{"formula": "Pt4Cu3", "sg": "R3, rhombohedral", "case": "-0.5% [1-100] uniaxial strain", "xc": "DFT (r2SCAN)", "unit cell dimension c [Å]": 6.613, "volumetric mass density [g/cm³]": 16.62, "mean nearest-neighbour (NN) spacing [Å]": 2.663, "distance from copper to the closest atom in its first coordination shell [Å]": 2.646, "distance from copper to the furthest atom in its first coordination sphere [Å]": 2.725, "mean transverse strain ε_trans [%]": 0.185}